Computed values

Experiment gives SZn (phase not stated) a hole mass of 0.58 m_e (300 K, zincblende and wurtzite not distinguished). According to DFT-LDA, 15R-SZn has a hole mass (harmonic mean over directions) of 0.350 m_e.